Simulation summary

Crystal, Space group, Case, Theory, Result
ZrTi2Ni9, "R-3m, #166", hole carriers, HSE06 + spin-orbit coupling, S at carrier concentration 1e+18 cm⁻³ and T = 300 K -5 μV K⁻¹; S at carrier concentration 1e+19 cm⁻³ and T = 300 K -5 μV K⁻¹; S at carrier concentration 1e+20 cm⁻³ and T = 300 K -5 μV K⁻¹; S at carrier concentration 1e+21 cm⁻³ and T = 300 K 5 μV K⁻¹
Sr3Ge2N2, "P2_1/m, #11", hole carriers, HSE06 + spin-orbit coupling, S at carrier concentration 1e+18 cm⁻³ and T = 600 K -5 μV K⁻¹; S at carrier concentration 1e+19 cm⁻³ and T = 600 K -5 μV K⁻¹; S at carrier concentration 1e+20 cm⁻³ and T = 600 K -6 μV K⁻¹; S at carrier concentration 1e+21 cm⁻³ and T = 600 K -9 μV K⁻¹
Sr3Zn2P4, "C2/m, #12", hole carriers, HSE06 + spin-orbit coupling, S at carrier concentration 1e+18 cm⁻³ and T = 600 K 56 μV K⁻¹; S at carrier concentration 1e+19 cm⁻³ and T = 600 K 236 μV K⁻¹; S at carrier concentration 1e+20 cm⁻³ and T = 600 K 140 μV K⁻¹
beta-NaFeO2-type lithium selenoindate, -, -, r2SCAN and r2SCAN+rVV10, "ωLO,max 369 1/cm"